First-principles data

trigonal K2PtSi2 (11-20) surface (P-3m1), 8.6 Å film by SCAN (remark: doubtful: it includes the strain energy of another functional's geometry) → surface energy 0.2 J/m2
rhombohedral AuInO2 (R-3m), substitutional nitrogen impurity at the oxygen site, 25% N by DFT-r2SCAN → density of states within about 0.4 eV of the Fermi level 0.458 states/eV per atom
trigonal C2Ge3Si3 (11-20) surface (P3m1), 5.0 Å film by DFT-PBEsol → mean distance to the nearest neighbour 2.045 Å, distance between the film's outermost nuclei 4.639 Å, shortest distance between two atoms 1.862 Å
D023-ZrGa3 (I4/mmm), (100) surface, 4.0 Å film by DFT-PBE → work function 3.9 eV